Simulation summary

r²SCAN ΔSCF on r²SCAN+rVV10 geometries predicts that a surface Ge atom (bonded to 4 Ge; 0.8 Å below the surface's top heavy atom; one of 9 alike) of Ge(111), with one H on each top Ge atom (remark: a 3p hole stands in for the 3d one) has a binding energy Eb of the germanium 3d5/2 level with respect to the vacuum level on a scale anchored to one measured peak of 33.84 eV, an EB(Ge 3d5/2) − EB(substrate Ge 3d5/2) of 0.07 eV, a Ge 3d5/2 BE shift from the substrate line (initial-state part only) of -0.02 eV and a final-state (screening) contribution to the Ge 3d5/2 binding energy shift from the substrate line of 0.09 eV.